Formula	Space group	Functional	Result
Sc₂AsSe	R3̄m	r2SCAN meta-GGA	n(Sc 3d) per atom summed over filled states 1.9; band center ε_3d − EF of occupied Sc states -3.29 eV; n(As 4s) per atom summed over filled states 1.6; band center ε_4s − EF of occupied As states -11.69 eV; n(As 4p) per atom summed over filled states 4.1; band center ε_4p − EF of occupied As states -3.54 eV
K₃AgH₄	Imm2	r2SCAN meta-GGA	cell volume per atom 20 Å³ per atom